DFT results

r²SCAN+rVV10 predicts that antipolar o-ZrO2 (Pbca) with 9.38% Ca cation substitution compensated by 4.69% vacancies on the O sublattice (stress-free, Zr29Ca3O61 SQS supercell, one configuration) has a Q_Bader(Ca), mean of 1.59 e, a Q_Bader(Zr), mean of 2.68 e and a Q_Bader(O), mean of -1.35 e.
DFT (r2SCAN) gives slip by 1/2[1-10] on (111) in TiAl (P4/mmm) (under 2% compressive biaxial strain in the plane) (remark: not checked against measurements) a peak restoring shear stress from the GSFE curve, normal-only relaxation of 11.85 GPa.
B2GP-PLYP-D3(BJ)//ωB97X-D3(BJ) gives the gas-phase dissociative electron attachment e⁻ + HfCl2(OiPr) → HfCl2⁻ + OiPr (remark: not checked against measurements) a thermochemical onset at 0 K of 4.13 eV.
DFT (r2SCAN) gives Mo on the Zr site (Mo_{Zr}) in tetragonal ZrO2 a d_min(Mo–O), q = -1 of 2.10 Å and a Mo dopant offset from the lattice site at q = -1 of 0.00 Å.